Computed values

crystal; symmetry; case; method; remark; formation energy [eV]
1T-titanium diselenide; P-3m1; neutral v_Ti, Ti-rich case, periodic cell with 27 atoms; MACE-MPA-0 (machine-learned potential); doubtful: it includes the strain energy of another functional's geometry; 5.0
ScLaBiFeO6; R3; neutral v_O (4-fold site), 30-atom cell, chemical potentials of the pure elements; DFT-PBEsol; not the ground state; 4.1
wurtzite cadmium sulfide; -; neutral v_S, S-rich case, periodic cell with 36 atoms; DFT-r2SCAN; doubtful: it includes the strain energy of another functional's geometry; 2.7
Ge3Si5; R3m; neutral Ge vacancy (site 3 of 3), 32-atom cell, Ge-rich; DFT-PBEsol; doubtful; 3.1